{"formula": "rocksalt ZrC", "sg": "Fm-3m", "case": "uniaxial strain ∥ [111]: -2%", "xc": "r2SCAN", "lowest optical phonon frequency at Γ (imaginary shown as negative) [cm-1]": 398.9}
{"formula": "hexagonal Sc1 Ti2 Zn6", "sg": "P6/mmm", "xc": "PBEsol", "lowest optical phonon frequency at Γ (imaginary shown as negative) [cm-1]": 96.33}
{"formula": "rhombohedral Al5 As2 Sb3", "sg": "R-3m", "case": "-2% equibiaxial strain in (11-20)", "xc": "PBEsol", "lowest optical phonon frequency at Γ (imaginary shown as negative) [cm-1]": 48.72}
{"formula": "trigonal Ga5 In1 P3 Sb3", "sg": "P3m1", "case": "same cell size and shape as InAl5P3Sb3", "xc": "PBEsol", "lowest optical phonon frequency at Γ (imaginary shown as negative) [cm-1]": 26.90}
{"formula": "Pb2HgSSe2", "sg": "P3m1", "xc": "SevenNet-0 (machine-learned potential)", "lowest optical phonon frequency at Γ (imaginary shown as negative) [cm-1]": 11.49}
{"formula": "hexagonal Au1 Li1 Si2", "sg": "P-6m2", "xc": "SOGGA", "remark": "doubtful", "lowest optical phonon frequency at Γ (imaginary shown as negative) [cm-1]": 79.93}
{"formula": "cubic Ir6 Rh1 Ti1", "sg": "Fm-3m", "xc": "PET-OMat-S (machine-learned potential)", "lowest optical phonon frequency at Γ (imaginary shown as negative) [cm-1]": 91.68}
{"formula": "cubic Au1 N1 Ti3", "sg": "Pm-3m", "case": "(001) plane strained biaxially by +3%, remaining dimensions unchanged", "xc": "PBEsol", "lowest optical phonon frequency at Γ (imaginary shown as negative) [cm-1]": 114.7}
{"formula": "HgZn2SSe2", "sg": "Cm", "xc": "Stillinger-Weber (force field)", "lowest optical phonon frequency at Γ (imaginary shown as negative) [cm-1]": 71.67}
{"formula": "trigonal P2 Sn2 Te5", "sg": "P-3m1", "xc": "LDA", "lowest optical phonon frequency at Γ (imaginary shown as negative) [cm-1]": -45.33}
{"formula": "γ-TaNO", "case": "uniaxial strain ∥ [001]: -3%", "xc": "PBEsol", "lowest optical phonon frequency at Γ (imaginary shown as negative) [cm-1]": 52.92, "mean high-frequency relative permittivity": 7.562, "long-wavelength refractive index n∞ averaged over polarisation directions": 2.750}
{"formula": "tetragonal Rh1 V1 Zn1", "sg": "P4/nmm", "case": "-1% equibiaxial strain in (001)", "xc": "PET-OMAD-S (machine-learned potential)", "lowest optical phonon frequency at Γ (imaginary shown as negative) [cm-1]": 101.3}